DFT results

PBEsol+D3 run on AlBN₂ [P4̄m2, tetragonal], +2% biaxial strain in the (100) plane finished: mean electron mass = 0.41 m_e
PBE+D3(BJ) run on HfTiI₈ (hafnium titanium iodide) [P2, monoclinic], -1% uniaxial strain along [100] (remark: doubtful) finished: mean electron mass = 2.21 m_e
DFT (PBE) run on AsIn₅P₄ [I4̄m2, tetragonal], -1.5% biaxial strain in the (001) plane (remark: doubtful: the gap is so narrow that the bands may be inverted) finished: mean electron mass = 0.02 m_e
DFT-LDA run on MgSnO₂ (magnesium tin oxide) [P4/nmm, tetragonal] finished: mean electron mass = 0.39 m_e
r2SCAN meta-GGA run on BrO₃Rb [R3m, rhombohedral], on the lattice of CsO3Br finished: mean electron mass = 0.89 m_e
DFT-LDA run on SSeSn₂ [Pmn2₁, orthorhombic] finished: mean electron mass = 0.21 m_e
DFT (PBEsol) run on rhombohedral BiFeO₃, +3.6% biaxial strain in the (0001) plane, other dimensions held (remark: doubtful) finished: mean electron mass = 7.01 m_e
PBE+D3(BJ) run on CdSeTe₃Zn₃ [P3m1, trigonal] finished: mean electron mass = 0.09 m_e
DFT (PBEsol) run on KLaSn₂O₆ (potassium lanthanum tin oxide) [P4/mmm, tetragonal] finished: mean electron mass = 0.21 m_e
DFT (PBE) run on B₂CaO₆Pt [R3̄, rhombohedral], +1.5% biaxial strain in the (10-10) plane, other dimensions held (remark: doubtful) finished: mean electron mass = 2.95 m_e
DFT (PBE) run on ScTaO₄ (scandium tantalum oxide) [P4̄m2, tetragonal] (remark: doubtful) finished: mean electron mass = 0.68 m_e
r2SCAN meta-GGA run on Ag4SSe [Amm2] (remark: doubtful: it relaxed to a cell whose proportions differ from the given one's by over 8%) finished: mean electron mass = 0.26 m_e
vdW-DF2 run on GeO₆Si₂ [C2, monoclinic] finished: mean electron mass = 0.55 m_e
r2SCAN meta-GGA run on BaLiLuO₆Te [F4̄3m, cubic] finished: mean electron mass = 0.38 m_e
DFT-LDA run on K₃Nb₂O₉Sb [P4/mmm, tetragonal] finished: mean electron mass = 0.29 m_e
DFT (PBE) run on NaZnF₃ (sodium zinc fluoride) [Pnma, orthorhombic], -3% biaxial strain in the (001) plane finished: mean electron mass = 0.50 m_e
r2SCAN meta-GGA run on α-LiH2N [I-4], -3% biaxial strain in the (110) plane finished: mean electron mass = 0.56 m_e
DFT-LDA run on ZrNCl [R-3m], -4.5% biaxial strain in the (0001) plane finished: mean electron mass = 0.73 m_e
DFT (PBEsol) run on Zr2N2O [P1] finished: mean electron mass = 0.90 m_e
WC run on Ba2ZrSnO6 [P4/mmm] finished: mean electron mass = 0.40 m_e
DFT (PBE) run on Sr₃PbTi₂O₉ (strontium lead titanium oxide) [P4/mmm, tetragonal] finished: mean electron mass = 0.31 m_e
DFT (PBE) run on FeNbO₄ (iron niobium oxide) [Cmmm, orthorhombic] (remark: doubtful) finished: mean electron mass = 2.36 m_e
PBE+D2 run on YAlN₂ (yttrium aluminum nitride) [P4/mmm, tetragonal] finished: mean electron mass = 0.07 m_e
DFT (PBE) run on MgZnO₂ (magnesium zinc oxide) [P3m1, trigonal] finished: mean electron mass = 0.26 m_e
DFT (PBEsol) run on BaAl2ZrO6 [R32] finished: mean electron mass = 1.09 m_e
MS2 run on GeO₄Si [P2₁, monoclinic] finished: mean electron mass = 0.57 m_e
rev-vdW-DF2 run on B₂O₃ [R3̄c, rhombohedral] finished: mean electron mass = 0.68 m_e
DFT (PBE) run on K2TeBr6 [P4/mnc] finished: mean electron mass = 0.70 m_e
PBE+D3 run on cubic perovskite F₃RbZn [Pm3̄m, cubic], +2% biaxial strain in the (110) plane finished: mean electron mass = 0.45 m_e
r²SCAN+D3(BJ)-ATM run on HfMgO₇Si₂ [C2, monoclinic] finished: mean electron mass = 0.73 m_e
DFT (PBE) run on Al₂AsP [R3m, rhombohedral] finished: mean electron mass = 0.32 m_e
DFT-LDA run on Bi₄S₃Te₃ [Cm, monoclinic] finished: mean electron mass = 0.33 m_e